Computed values

vdW-DF3-opt2 run on In₅P₄Sb (space group I4̄m2, #119) finished: ΔEf = -0.14 eV per atom
r²SCAN run on zircon-type LuVO4 (space group I41/amd), +0.8% biaxial strain in the (001) plane finished: strain energy per atom = 1.374 meV atom⁻¹, ⟨σ∥⟩ (tension positive) = 2.117 GPa